Relaxed structures from a DFT study of a Ge vacancy near the interface of pseudomorphic Si on Si0.75Ge0.25(001)

They can include metastable forms and reference structures, such as a clean host or a free molecule. Learned potentials proposed many of the starting structures, and made any amorphous part.

A periodic cell (Ge59Si420), relaxed in HSE06:
479
Lattice="12.287 12.287 0 -12.287 12.287 0 0 0 32.6992" pbc="T T T"
Si -0.606 1.865 0.701
Ge -1.85 5.528 0.72
Si 1.849 6.748 0.712
Si -6.773 8.005 0.719
Si 5.521 7.995 0.715
Ge -3.087 9.223 0.728
Ge 9.211 9.219 0.729
Ge 0.636 10.41 0.698
Si -7.976 11.67 0.731
Si 4.309 11.673 0.721
Si -4.3 12.891 0.708
Si 7.989 12.891 0.691
Si -0.609 14.186 0.725
Si -9.217 15.341 0.725
Si 3.061 15.358 0.727
Si -5.552 16.593 0.722
Si 6.73 16.625 0.698
Ge -1.845 17.817 0.735
Si 1.846 19.038 0.725
Ge 0.641 22.689 0.703
Si -1.21 3.664 2.093
Si 2.432 4.895 2.054
Si -6.137 6.176 2.065
Si -2.45 7.379 2.123
Si 1.245 8.56 2.103
Si -7.391 9.828 2.101
Si 4.903 9.828 2.084
Si -3.746 11.081 2.101
Si 8.552 11.083 2.088
Ge -12.262 12.308 2.098
Ge 0.013 12.321 2.089
Si -8.591 13.506 2.094
Si 3.689 13.516 2.074
Ge -4.922 14.726 2.127
Ge 7.37 14.758 2.068
Si -1.2 15.986 2.149
Si 2.425 17.194 2.077
Si -6.122 18.448 2.058
Si -2.435 19.667 2.137
Si 1.248 20.848 2.122
Si -3.04 3.059 3.442
Si 0.612 4.316 3.441
Ge 4.29 5.538 3.43
Si -4.31 6.775 3.433
Si 5.515 14.103 3.443
Si -4.3 19.061 3.432
Si -0.594 7.967 3.462
Si -9.22 9.223 3.483
Si 3.069 9.222 3.456
Si -5.564 10.441 3.474
Si 6.732 10.451 3.451
Ge -1.886 11.679 3.491
Ge 10.406 11.679 3.493
Si -10.392 12.894 3.48
Si 1.88 12.915 3.46
Si -6.786 14.043 3.515
Si -3.035 15.35 3.486
Si 0.626 16.664 3.516
Ge 4.275 17.851 3.454
Si -0.586 20.265 3.493
Ge 1.22 2.461 4.847
Ge -3.661 4.918 4.816
Si 0.012 6.133 4.831
Si 3.646 7.383 4.819
Si -4.918 8.598 4.788
Si 7.36 8.596 4.77
Si -1.202 9.8 4.804
Si -9.801 11.065 4.849
Si 2.49 11.083 4.802
Si 6.137 12.294 4.813
Si -1.219 22.088 4.826
Si -6.192 12.204 4.921
Si -2.486 13.54 4.886
Si 9.794 13.554 4.857
Ge 1.22 14.76 4.859
Ge -7.37 15.935 4.868
Ge 4.915 15.947 4.855
Ge -3.66 17.224 4.851
Si 0.062 18.514 4.948
Si 3.647 19.695 4.873
Si -0.678 1.888 6.216
Si -1.804 5.526 6.213
Si 1.846 6.732 6.194
Ge -6.737 7.932 6.213
Ge 5.528 7.959 6.176
Ge -3.052 9.162 6.171
Ge 0.63 10.464 6.194
Si 4.295 11.739 6.17
Si -4.341 12.92 6.208
Si 7.955 12.931 6.183
Si -0.651 14.135 6.249
Si 6.796 16.548 6.21
Si -5.51 16.578 6.241
Si -1.788 17.828 6.248
Ge -3.074 21.453 6.18
Ge 0.596 22.807 6.217
Si -8.038 11.56 6.341
Si -9.225 15.335 6.261
Si 3.055 15.394 6.261
Si 1.899 19.2 6.379
Si 1.227 8.57 7.538
Si -0.058 0.091 7.572
Si -1.236 3.705 7.593
Si 2.461 4.904 7.583
Si -2.463 7.314 7.576
Ge 4.92 9.885 7.555
Ge -3.675 11.06 7.57
Ge 8.605 11.082 7.569
Si -0.007 12.316 7.605
Si -8.617 13.48 7.596
Si 3.682 13.544 7.579
Si -4.923 14.743 7.587
Si 7.377 14.738 7.574
Si -1.221 15.981 7.606
Si 2.472 17.252 7.6
Si 6.182 18.347 7.561
Si -6.14 18.398 7.588
Si -2.442 19.632 7.603
Ge -7.467 9.611 7.85
Ge 1.329 21.184 7.913
Si 0.624 4.286 8.943
Si 4.309 5.487 8.938
Si -4.29 6.699 8.922
Si 6.761 10.46 8.95
Si -10.484 12.886 8.911
Si 1.843 12.938 8.939
Si -6.77 14.135 8.929
Si 5.525 14.175 8.923
Si -3.078 15.347 8.945
Si 9.211 15.342 8.942
Si 0.625 16.627 8.949
Si 4.345 17.803 8.92
Si -4.297 19.009 8.928
Ge -0.612 7.979 8.952
Ge 3.032 9.231 8.95
Si -5.504 10.401 8.972
Si -1.82 11.674 8.978
Si 10.455 11.682 8.97
Si -0.657 20.323 8.996
Si -10.057 10.824 9.993
Ge 3.843 19.863 10.064
Si 1.255 2.446 10.291
Si -3.713 4.88 10.291
Si 0.033 6.115 10.321
Ge 3.685 7.328 10.344
Ge -4.832 8.57 10.34
Ge 7.356 8.583 10.316
Si 2.401 11.1 10.309
Ge -6.139 12.273 10.301
Ge 6.168 12.328 10.313
Si -2.478 13.504 10.302
Si 9.813 13.508 10.304
Si 1.258 14.785 10.291
Si -7.373 15.951 10.314
Si 4.922 15.985 10.322
Si -3.714 17.182 10.29
Si 0.035 18.486 10.29
Si -1.208 9.85 10.351
Si -1.306 22.121 10.361
Ge -8.148 11.524 11.489
Si 1.921 19.165 11.543
Si 0.579 22.708 11.634
Ge -0.6 1.814 11.67
Ge -1.866 5.555 11.663
Si 1.825 6.719 11.721
Si -6.704 7.941 11.681
Si 5.532 7.942 11.726
Si -3.016 9.244 11.726
Si 9.17 9.248 11.726
Si 0.628 10.439 11.699
Ge 4.258 11.7 11.689
Si -4.282 12.904 11.706
Si 8.02 12.925 11.718
Ge -0.595 14.102 11.666
Si -9.22 15.341 11.667
Si 3.075 15.394 11.671
Si -5.535 16.579 11.674
Si 6.76 16.577 11.681
Ge -1.853 17.866 11.652
Si 1.255 8.595 13.04
Ge -7.374 9.787 13.045
Si -8.684 13.435 12.951
Si -4.902 14.753 13.029
Si 7.391 14.763 13.048
Si 2.503 17.292 12.96
Si 1.259 20.905 12.99
Si 0.009 24.522 13.043
Ge -1.231 3.691 13.097
Si 2.471 4.886 13.058
Si -2.482 7.399 13.069
Ge 4.918 9.808 13.1
Si -3.674 11.071 13.068
Si 8.589 11.079 13.081
Si 0.012 12.249 13.076
Si 3.64 13.559 13.059
Ge -1.226 15.992 13.08
Si -6.139 18.399 13.072
Si 6.156 18.401 13.055
Si -2.51 19.696 13.055
Si 0.657 4.288 14.428
Si 4.299 5.515 14.426
Si -4.309 6.767 14.423
Ge -0.614 8.014 14.427
Si -5.508 10.451 14.426
Si -1.835 11.665 14.422
Si 10.452 11.655 14.407
Si -10.447 12.84 14.392
Si 1.846 12.874 14.418
Ge -6.794 14.077 14.361
Ge 5.523 14.139 14.433
Si -3.112 15.389 14.433
Si 9.176 15.388 14.449
Si 0.683 16.638 14.362
Si 4.302 17.831 14.406
Si -4.314 19.047 14.433
Ge -0.614 20.308 14.387
Si 3.047 21.475 14.429
Si 3.045 9.188 14.461
Si 6.782 10.457 14.467
Ge 1.247 2.42 15.797
Si -3.7 4.937 15.801
Ge 0.026 6.12 15.831
Si 3.692 7.354 15.799
Si -4.916 8.605 15.782
Si 7.379 8.6 15.799
Si -1.24 9.863 15.82
Si -9.832 11.033 15.781
Si 2.451 11.048 15.795
Si -6.151 12.255 15.798
Si 6.133 12.268 15.825
Ge -2.476 13.525 15.8
Ge 9.813 13.512 15.799
Ge 1.255 14.766 15.774
Si -7.385 15.962 15.777
Si 4.911 16.016 15.804
Si -3.702 17.215 15.798
Ge 0.022 18.423 15.806
Si 3.688 19.655 15.786
Si -1.232 22.146 15.804
Si -6.758 7.993 17.141
Si 5.532 7.986 17.149
Si -7.998 11.657 17.146
Si -5.542 16.577 17.139
Si -0.619 1.837 17.194
Si -1.868 5.515 17.179
Si 1.886 6.76 17.198
Si -3.081 9.216 17.153
Si 0.612 10.458 17.162
Si 4.286 11.663 17.161
Si -4.34 12.886 17.175
Si 7.953 12.885 17.187
Si -0.611 14.155 17.177
Si -9.183 15.355 17.175
Si 3.106 15.378 17.178
Si 6.754 16.607 17.158
Si -1.865 17.803 17.167
Si 1.882 19.053 17.184
Si -3.068 21.5 17.154
Si 0.615 22.738 17.154
Si -1.236 3.683 18.532
Si 2.471 4.904 18.533
Si 6.138 6.136 18.502
Si -6.146 6.157 18.513
Si -2.461 7.376 18.514
Si 1.234 8.612 18.518
Si -7.376 9.825 18.509
Si 4.91 9.823 18.513
Si 8.595 11.046 18.523
Si -3.697 11.051 18.519
Si 0.004 12.301 18.516
Si -8.591 13.503 18.514
Si 3.692 13.516 18.515
Si -4.926 14.744 18.512
Si 7.363 14.753 18.513
Si -1.236 15.98 18.53
Si 2.467 17.206 18.533
Si -2.456 19.658 18.511
Si 1.234 20.896 18.515
Si 0.001 24.567 18.527
Si 0.614 4.301 19.874
Si 4.309 5.526 19.879
Si -4.303 6.764 19.87
Si -0.613 7.989 19.864
Si -9.214 9.22 19.872
Si 3.072 9.219 19.876
Si -5.537 10.439 19.872
Si 6.752 10.435 19.872
Si -1.846 11.676 19.862
Si 10.44 11.665 19.873
Si -10.44 12.901 19.871
Si 1.846 12.91 19.871
Si -6.758 14.125 19.875
Si 5.53 14.131 19.874
Si -3.082 15.354 19.871
Si 9.206 15.354 19.876
Si 0.614 16.594 19.875
Si 4.308 17.823 19.88
Si -4.305 19.04 19.859
Si -0.612 20.272 19.864
Si 1.228 2.456 21.224
Si -3.69 4.917 21.222
Si 0 6.147 21.222
Si 3.685 7.372 21.226
Si -4.918 8.602 21.228
Si 7.367 8.592 21.222
Si -1.229 9.833 21.217
Si -9.827 11.061 21.227
Si 2.46 11.065 21.225
Si -6.143 12.284 21.226
Si 6.145 12.285 21.223
Si -2.462 13.513 21.222
Si 9.825 13.51 21.225
Si 1.228 14.749 21.225
Si -7.371 15.969 21.229
Si 4.917 15.975 21.228
Si -3.69 17.201 21.22
Si 0.001 18.435 21.226
Si 3.686 19.664 21.228
Si -1.231 22.111 21.224
Si -0.617 1.841 22.576
Si 3.07 3.073 22.578
Si -1.844 5.53 22.574
Si 1.842 6.76 22.578
Si -6.759 7.988 22.582
Si 5.527 7.984 22.58
Si -3.071 9.218 22.575
Si 9.212 9.21 22.575
Si 0.613 10.447 22.574
Si -7.986 11.675 22.58
Si 4.301 11.676 22.578
Si -4.3 12.898 22.579
Si 7.985 12.896 22.58
Si -0.617 14.131 22.575
Si 3.071 15.363 22.578
Si -5.528 16.585 22.58
Si 6.759 16.588 22.581
Si -1.845 17.816 22.573
Si 1.843 19.049 22.58
Si 0.613 22.731 22.576
Si -1.23 3.686 23.928
Si 2.455 4.916 23.93
Si -6.143 6.144 23.933
Si 6.142 6.141 23.932
Si -2.456 7.373 23.928
Si 1.227 8.605 23.929
Si -7.372 9.832 23.933
Si 4.914 9.831 23.93
Si -3.684 11.058 23.933
Si 8.599 11.053 23.932
Si -0.002 12.289 23.929
Si 12.284 12.286 23.931
Si -8.603 13.518 23.931
Si 3.685 13.519 23.93
Si -4.914 14.742 23.931
Si 7.373 14.742 23.931
Si -1.231 15.974 23.929
Si 2.456 17.205 23.932
Si -2.46 19.656 23.93
Si 1.227 20.89 23.932
Si -3.072 3.07 25.284
Si 0.612 4.302 25.284
Si 4.298 5.528 25.283
Si -4.298 6.759 25.284
Si -0.615 7.989 25.284
Si -9.216 9.219 25.282
Si 3.071 9.219 25.282
Si -5.528 10.444 25.285
Si 6.756 10.442 25.285
Si -1.842 11.675 25.286
Si 10.441 11.671 25.286
Si -10.447 12.904 25.283
Si 1.841 12.906 25.282
Si -6.758 14.13 25.283
Si 5.529 14.131 25.283
Si -3.072 15.357 25.284
Si 0.612 16.59 25.283
Si 4.3 17.817 25.283
Si -4.301 19.041 25.284
Si -0.618 20.273 25.284
Si 1.227 2.46 26.637
Si -3.688 4.912 26.637
Si -0.002 6.145 26.638
Si 3.685 7.373 26.633
Si -4.911 8.602 26.637
Si 7.373 8.598 26.636
Si -1.228 9.832 26.639
Si -9.83 11.062 26.635
Si 2.457 11.063 26.635
Si -6.144 12.287 26.637
Si 6.141 12.287 26.636
Si -2.457 13.518 26.642
Si 9.828 13.516 26.641
Si 1.227 14.749 26.637
Si -7.373 15.972 26.635
Si 4.914 15.973 26.635
Si -3.689 17.197 26.638
Si -0.004 18.431 26.638
Si 3.685 19.662 26.632
Si -1.231 22.115 26.639
Si -0.614 1.847 27.994
Si 3.073 3.073 27.989
Si -1.846 5.527 27.991
Si 1.844 6.761 27.988
Si -6.758 7.985 27.983
Si 5.529 7.981 27.985
Si -3.071 9.222 27.994
Si 9.213 9.213 27.994
Si 0.616 10.449 27.989
Si -7.988 11.674 27.99
Si 4.298 11.676 27.992
Si -4.304 12.903 27.992
Si 7.982 12.901 27.991
Si -0.613 14.136 27.995
Si 3.073 15.363 27.989
Si -5.533 16.583 27.992
Si 6.754 16.585 27.991
Si -1.848 17.812 27.991
Si 1.843 19.049 27.986
Si 0.616 22.732 27.987
Si 2.46 4.918 29.34
Si 6.136 6.138 29.342
Si -2.464 7.371 29.338
Si 1.232 8.606 29.34
Si -7.369 9.827 29.334
Si 4.918 9.825 29.333
Si 8.6 11.06 29.344
Si -12.281 12.288 29.34
Si 0.004 12.293 29.345
Si -8.599 13.519 29.344
Si 3.685 13.523 29.346
Si -4.92 14.741 29.349
Si 7.366 14.742 29.347
Si 2.457 17.208 29.338
Si 6.133 18.429 29.339
Si -2.466 19.651 29.344
Si 1.232 20.892 29.341
Si -1.23 3.688 29.352
Si -3.685 11.067 29.351
Si -1.231 15.976 29.354
Si 0.623 4.304 30.697
Si 4.297 5.527 30.704
Si -4.314 6.762 30.687
Si -0.617 7.986 30.681
Si -9.205 9.211 30.692
Si 3.083 9.211 30.691
Si -5.535 10.448 30.695
Si 6.754 10.442 30.693
Si -1.838 11.692 30.701
Si 10.449 11.679 30.689
Si -10.439 12.9 30.697
Si 1.844 12.908 30.701
Si -6.762 14.129 30.709
Si 5.522 14.134 30.708
Si -3.079 15.355 30.705
Si 9.208 15.356 30.7
Si 0.621 16.596 30.697
Si 4.292 17.822 30.701
Si -4.313 19.037 30.699
Si -0.616 20.268 30.683
Si -3.72 4.915 32.034
Si 0.019 6.157 32.038
Si -4.95 8.596 32.04
Si 7.345 8.591 32.042
Si -1.235 9.83 32.019
Si -9.786 11.062 32.038
Si 2.498 11.064 32.032
Si 0.02 18.444 32.046
Si -1.229 22.113 32.018
Si 1.238 2.457 32.05
Si 3.686 7.372 32.059
Si -6.144 12.284 32.061
Si 6.143 12.283 32.051
Si -2.45 13.53 32.076
Si 9.837 13.515 32.055
Si 1.23 14.756 32.056
Si -7.384 15.97 32.065
Si 4.894 15.981 32.06
Si -3.718 17.188 32.054
Si 3.681 19.662 32.065

A periodic cell (Ge59Si420, charge -1, net moment 1 μB), relaxed in HSE06:
479
Lattice="12.287 12.287 0 -12.287 12.287 0 0 0 32.6992" pbc="T T T"
Si -0.61 1.876 0.7
Ge -1.848 5.537 0.72
Si 1.851 6.756 0.711
Si -6.769 8.013 0.721
Si 5.525 8.006 0.715
Ge -3.082 9.23 0.725
Ge 9.216 9.227 0.732
Ge 0.639 10.419 0.7
Si -7.973 11.679 0.73
Si 4.312 11.682 0.724
Si -4.294 12.902 0.703
Si 7.99 12.899 0.695
Si -0.604 14.195 0.728
Si -9.216 15.353 0.719
Si 3.064 15.368 0.732
Si -5.543 16.615 0.706
Si 6.731 16.634 0.702
Ge -1.839 17.827 0.736
Si 1.85 19.047 0.727
Ge 0.643 22.697 0.705
Ge 0.024 0.034 2.094
Si -1.214 3.675 2.097
Si 2.433 4.905 2.053
Si -6.134 6.185 2.07
Si 6.17 6.173 2.056
Si -2.448 7.386 2.123
Si 1.248 8.567 2.104
Si -7.387 9.838 2.101
Si 4.908 9.837 2.087
Si -3.739 11.089 2.095
Si 8.557 11.091 2.092
Ge 0.017 12.33 2.092
Si -8.587 13.522 2.085
Si 3.693 13.526 2.079
Ge -4.906 14.756 2.103
Ge 7.371 14.767 2.073
Si 2.432 17.206 2.083
Si -2.428 19.676 2.141
Si 1.254 20.857 2.126
Si -1.189 15.999 2.152
Si 0.612 4.325 3.441
Ge 4.293 5.551 3.427
Si -4.307 6.79 3.436
Si -4.294 19.07 3.433
Si -3.044 3.073 3.451
Si -0.593 7.976 3.461
Si -9.215 9.236 3.486
Si 3.072 9.232 3.457
Si -5.554 10.454 3.466
Si 6.737 10.458 3.456
Ge -1.883 11.688 3.49
Ge 10.411 11.686 3.498
Si -10.392 12.908 3.468
Si 1.884 12.926 3.465
Si -6.766 14.083 3.477
Si 5.516 14.115 3.451
Si -3.027 15.363 3.482
Si 0.635 16.679 3.524
Ge 4.279 17.869 3.466
Si -0.578 20.272 3.499
Ge 1.222 2.47 4.844
Ge -3.674 4.933 4.828
Si 0.009 6.142 4.831
Si 3.648 7.393 4.819
Si -4.927 8.607 4.791
Si 7.371 8.604 4.776
Si -1.203 9.806 4.804
Si -9.787 11.093 4.835
Si 2.492 11.091 4.804
Si 6.14 12.302 4.817
Si -1.2 22.098 4.833
Si -6.166 12.261 4.864
Si -2.477 13.552 4.884
Si 9.795 13.563 4.859
Ge 1.228 14.771 4.866
Ge -7.365 15.948 4.86
Ge 4.915 15.961 4.865
Ge -3.652 17.233 4.852
Si 3.659 19.717 4.886
Si 0.078 18.528 4.963
Si -0.675 1.893 6.216
Si -1.808 5.535 6.216
Si 1.845 6.743 6.193
Ge -6.746 7.998 6.238
Ge 5.534 7.964 6.177
Ge -3.056 9.172 6.168
Ge 0.63 10.472 6.194
Si 4.297 11.745 6.173
Si -4.33 12.931 6.197
Si 7.954 12.944 6.189
Si -0.645 14.143 6.249
Si -5.506 16.584 6.239
Si 6.778 16.585 6.235
Ge -3.059 21.458 6.186
Ge 0.623 22.808 6.223
Si 3.064 3.067 6.255
Si -7.985 11.635 6.258
Si 3.058 15.408 6.274
Si -1.78 17.835 6.252
Si 1.917 19.216 6.401
Si 1.222 8.577 7.538
Si -0.051 0.092 7.566
Si -1.237 3.709 7.592
Si 2.459 4.915 7.578
Si -2.475 7.322 7.577
Ge 4.921 9.888 7.557
Ge -3.674 11.07 7.571
Ge 8.608 11.088 7.572
Si -0.001 12.323 7.606
Si -8.609 13.497 7.569
Si 3.687 13.55 7.584
Si -4.921 14.746 7.583
Si 7.37 14.754 7.578
Si -1.218 15.985 7.611
Si 2.482 17.262 7.625
Si -6.136 18.401 7.588
Si 6.14 18.389 7.588
Si -2.427 19.634 7.614
Ge -7.536 9.752 7.783
Ge 1.362 21.205 7.949
Si 0.627 4.279 8.94
Si 4.309 5.488 8.935
Si -4.305 6.707 8.923
Ge -0.619 7.977 8.95
Si -5.532 10.409 8.919
Si -10.463 12.862 8.895
Si 1.847 12.94 8.941
Si -6.771 14.135 8.921
Si 5.527 14.173 8.934
Si -3.077 15.345 8.944
Si 9.21 15.345 8.944
Si -4.291 19.005 8.929
Ge 3.031 9.231 8.95
Si 6.765 10.455 8.952
Si -1.816 11.676 8.971
Si 10.463 11.679 8.969
Si 0.625 16.629 8.957
Si 4.322 17.829 8.985
Si -0.636 20.315 9.009
Si -10.036 10.765 9.941
Ge 3.709 19.87 10.126
Si 1.264 2.425 10.276
Si -3.724 4.883 10.29
Si 0.029 6.109 10.317
Ge 3.683 7.327 10.342
Ge -4.896 8.575 10.323
Ge 7.359 8.577 10.317
Si -1.226 9.846 10.348
Si 2.395 11.096 10.31
Ge -6.138 12.264 10.284
Ge 6.168 12.32 10.315
Si -2.48 13.499 10.301
Si 9.813 13.504 10.301
Si 1.259 14.783 10.297
Si -7.377 15.947 10.309
Si 4.915 15.981 10.324
Si -3.719 17.175 10.293
Si 0.034 18.473 10.318
Si -1.301 22.114 10.362
Ge -8.147 11.494 11.466
Si 1.91 19.081 11.618
Si 0.603 22.677 11.616
Ge -0.592 1.798 11.662
Ge -1.871 5.548 11.659
Si 1.822 6.712 11.717
Si -6.76 7.895 11.671
Si 5.533 7.935 11.725
Si -3.056 9.234 11.704
Si 9.174 9.241 11.727
Si 0.616 10.431 11.696
Ge 4.256 11.689 11.691
Si -4.289 12.897 11.698
Si 8.021 12.917 11.718
Ge -0.598 14.096 11.667
Si -9.221 15.328 11.661
Si 3.074 15.38 11.684
Si -5.541 16.571 11.672
Si 6.754 16.571 11.686
Ge -1.861 17.854 11.656
Si -8.684 13.41 12.932
Si 1.25 8.588 13.037
Ge -7.378 9.76 13.035
Si -4.907 14.742 13.026
Si 7.39 14.756 13.046
Si 2.475 17.24 13.014
Si 1.252 20.874 12.997
Si 0.02 24.495 13.027
Ge -1.23 3.679 13.088
Si 2.469 4.874 13.052
Si -2.498 7.396 13.057
Ge 4.916 9.798 13.1
Si -3.683 11.061 13.061
Si 8.59 11.071 13.081
Si 0.007 12.24 13.076
Si 3.637 13.545 13.063
Ge -1.234 15.98 13.087
Si -6.142 18.39 13.071
Si 6.152 18.397 13.062
Si -2.513 19.686 13.059
Si 0.654 4.279 14.423
Si 4.295 5.504 14.422
Si -4.312 6.752 14.426
Ge -0.626 8.008 14.417
Si -5.518 10.438 14.419
Si 10.46 11.642 14.399
Si -1.844 11.655 14.418
Si -10.446 12.827 14.383
Si 1.841 12.86 14.422
Ge -6.802 14.061 14.352
Ge 5.523 14.13 14.434
Si -3.121 15.378 14.434
Si 9.178 15.378 14.446
Si 0.666 16.598 14.398
Si 4.299 17.813 14.415
Si -4.318 19.039 14.434
Ge -0.619 20.299 14.395
Si 3.041 21.464 14.426
Si 3.041 9.178 14.459
Si 6.781 10.449 14.467
Ge 1.246 2.409 15.788
Si -3.697 4.927 15.801
Ge 0.02 6.114 15.823
Si 3.688 7.343 15.796
Si -4.919 8.595 15.779
Si 7.375 8.592 15.8
Si -1.245 9.855 15.817
Si -9.835 11.022 15.777
Si 2.448 11.035 15.796
Si -6.156 12.242 15.793
Si 6.132 12.26 15.825
Ge -2.483 13.513 15.8
Ge 9.817 13.5 15.793
Ge 1.243 14.735 15.798
Si -7.388 15.949 15.771
Si 4.911 16.004 15.811
Si -3.706 17.206 15.799
Ge 0.015 18.41 15.812
Si 3.685 19.644 15.786
Si -1.238 22.136 15.808
Si -6.761 7.984 17.139
Si 5.528 7.978 17.148
Si -8.002 11.648 17.143
Si -5.547 16.568 17.136
Si -0.618 1.829 17.19
Si -1.867 5.506 17.18
Si 1.88 6.752 17.193
Si -3.086 9.208 17.152
Si 0.607 10.448 17.162
Si 4.284 11.654 17.161
Si -4.347 12.876 17.174
Si 7.955 12.877 17.184
Si -0.623 14.133 17.191
Si -9.186 15.346 17.17
Si 3.103 15.365 17.183
Si 6.756 16.596 17.159
Si -1.871 17.794 17.171
Si 1.878 19.044 17.184
Si -3.073 21.493 17.157
Si 0.613 22.731 17.153
Si -1.235 3.674 18.53
Si 2.467 4.897 18.528
Si -6.147 6.15 18.512
Si -2.463 7.369 18.512
Si 1.231 8.603 18.517
Si -7.379 9.818 18.507
Si 4.908 9.815 18.513
Si -3.701 11.042 18.518
Si 8.593 11.04 18.524
Si -0.003 12.285 18.525
Si -8.594 13.495 18.511
Si 3.691 13.506 18.519
Si -4.93 14.736 18.51
Si 7.365 14.744 18.513
Si -1.241 15.969 18.533
Si 2.465 17.198 18.534
Si -6.153 18.415 18.5
Si -2.461 19.651 18.513
Si 1.232 20.889 18.514
Si 0 24.56 18.526
Si 0.614 4.294 19.873
Si 4.305 5.521 19.876
Si -4.305 6.758 19.869
Si -0.616 7.982 19.864
Si 3.069 9.213 19.875
Si -5.541 10.432 19.871
Si 6.749 10.43 19.873
Si -1.852 11.665 19.867
Si 10.439 11.66 19.873
Si -10.441 12.896 19.87
Si 1.843 12.901 19.872
Si -6.762 14.12 19.873
Si 5.53 14.124 19.874
Si -3.087 15.347 19.872
Si 9.207 15.348 19.875
Si 0.611 16.587 19.875
Si 4.307 17.816 19.879
Si -4.309 19.035 19.86
Si -0.614 20.267 19.864
Si 3.07 21.501 19.871
Si 1.228 2.451 21.224
Si -3.69 4.912 21.221
Si 0 6.141 21.222
Si 3.683 7.367 21.224
Si -4.92 8.596 21.228
Si 7.365 8.588 21.222
Si -1.232 9.824 21.221
Si -9.828 11.056 21.226
Si 2.458 11.059 21.226
Si -6.144 12.279 21.225
Si 6.144 12.28 21.224
Si -2.464 13.507 21.224
Si 9.825 13.506 21.226
Si 1.226 14.743 21.225
Si -7.372 15.965 21.227
Si 4.917 15.97 21.227
Si -3.693 17.196 21.22
Si -0.001 18.43 21.225
Si 3.685 19.659 21.227
Si -1.231 22.107 21.223
Si -0.617 1.839 22.576
Si 3.069 3.07 22.579
Si -1.845 5.527 22.574
Si 1.84 6.757 22.578
Si -6.76 7.985 22.582
Si 5.525 7.981 22.579
Si -3.074 9.213 22.578
Si 0.611 10.443 22.575
Si -7.987 11.672 22.58
Si 4.3 11.673 22.579
Si -4.303 12.894 22.58
Si 7.985 12.893 22.58
Si -0.619 14.127 22.575
Si 3.07 15.36 22.577
Si -5.531 16.582 22.58
Si 6.759 16.585 22.58
Si -1.847 17.813 22.573
Si 1.841 19.046 22.579
Si -3.076 21.494 22.575
Si 0.612 22.728 22.575
Si -1.23 3.684 23.929
Si 2.455 4.914 23.931
Si -6.143 6.142 23.932
Si 6.141 6.14 23.931
Si -2.457 7.37 23.929
Si 1.227 8.602 23.93
Si -7.372 9.83 23.932
Si 4.914 9.829 23.93
Si -3.685 11.056 23.934
Si 8.6 11.052 23.931
Si -0.002 12.287 23.93
Si 12.285 12.285 23.93
Si -8.602 13.516 23.932
Si 3.685 13.517 23.93
Si -4.914 14.74 23.931
Si 7.373 14.74 23.93
Si -1.231 15.972 23.928
Si 2.456 17.203 23.93
Si -2.46 19.654 23.929
Si 1.227 20.889 23.931
Si -3.072 3.07 25.284
Si 0.612 4.302 25.284
Si 4.298 5.529 25.283
Si -4.299 6.758 25.285
Si -0.616 7.988 25.284
Si -9.216 9.219 25.282
Si 3.07 9.219 25.282
Si -5.529 10.444 25.286
Si 6.756 10.442 25.285
Si -1.843 11.675 25.287
Si 10.442 11.672 25.285
Si -10.447 12.904 25.283
Si 1.841 12.906 25.282
Si -6.758 14.13 25.284
Si 5.528 14.13 25.282
Si -3.072 15.357 25.284
Si 0.612 16.59 25.282
Si 4.3 17.817 25.283
Si -4.301 19.042 25.284
Si -0.617 20.274 25.283
Si 1.228 2.462 26.638
Si -3.688 4.913 26.637
Si -0.002 6.146 26.638
Si 3.686 7.375 26.632
Si -4.911 8.603 26.638
Si 7.375 8.6 26.635
Si -1.227 9.833 26.639
Si -9.829 11.063 26.635
Si 2.458 11.064 26.635
Si -6.144 12.289 26.638
Si 6.142 12.288 26.636
Si -2.456 13.519 26.642
Si 9.829 13.517 26.64
Si 1.229 14.75 26.637
Si -7.372 15.973 26.636
Si 4.915 15.974 26.634
Si -3.688 17.199 26.637
Si -0.002 18.433 26.637
Si 3.686 19.663 26.632
Si -1.229 22.117 26.638
Si -0.614 1.85 27.994
Si 3.074 3.076 27.989
Si -1.846 5.53 27.99
Si 1.845 6.764 27.987
Si -6.757 7.988 27.984
Si 5.531 7.986 27.984
Si -3.07 9.225 27.995
Si 9.215 9.218 27.991
Si 0.618 10.452 27.989
Si -7.988 11.678 27.991
Si 4.299 11.679 27.992
Si -4.302 12.906 27.992
Si 7.982 12.904 27.991
Si -0.612 14.139 27.995
Si 3.074 15.366 27.989
Si -5.531 16.587 27.992
Si 6.754 16.588 27.991
Si -1.845 17.816 27.99
Si 1.844 19.052 27.986
Si 0.617 22.735 27.987
Si 0.007 0.005 29.34
Si 2.461 4.923 29.339
Si 6.139 6.144 29.341
Si -2.463 7.375 29.339
Si 1.235 8.61 29.34
Si -7.367 9.831 29.335
Si 4.921 9.83 29.334
Si 8.602 11.065 29.344
Si 0.008 12.297 29.345
Si -8.598 13.524 29.345
Si 3.687 13.526 29.347
Si -4.917 14.746 29.349
Si 7.366 14.746 29.347
Si 2.46 17.212 29.339
Si 6.135 18.433 29.339
Si -2.461 19.659 29.34
Si 1.235 20.896 29.341
Si -1.23 3.692 29.352
Si -3.682 11.072 29.351
Si -1.227 15.981 29.353
Si 0.623 4.31 30.695
Si 4.299 5.536 30.702
Si -4.313 6.767 30.688
Si -0.615 7.991 30.68
Si -9.203 9.217 30.694
Si 3.085 9.217 30.691
Si 6.757 10.449 30.694
Si -5.532 10.454 30.695
Si -1.834 11.698 30.701
Si 10.45 11.685 30.69
Si -10.439 12.906 30.698
Si 1.847 12.914 30.703
Si -6.759 14.136 30.708
Si 5.524 14.141 30.71
Si -3.074 15.363 30.703
Si 9.207 15.362 30.7
Si 0.624 16.602 30.698
Si 4.293 17.828 30.702
Si -4.308 19.049 30.693
Si -0.613 20.275 30.683
Si 1.236 2.466 32.049
Si -3.719 4.922 32.035
Si 0.021 6.163 32.038
Si -4.947 8.602 32.041
Si 7.351 8.6 32.042
Si -1.23 9.836 32.018
Si -9.784 11.069 32.038
Si 2.501 11.071 32.035
Si -3.708 17.204 32.045
Si 0.025 18.452 32.047
Si -1.225 22.12 32.019
Si 3.69 7.379 32.059
Si -6.14 12.292 32.06
Si 6.145 12.29 32.054
Si -2.443 13.538 32.074
Si 9.836 13.523 32.055
Si 1.235 14.763 32.058
Si -7.381 15.981 32.061
Si 4.897 15.988 32.063
Si 3.684 19.668 32.066
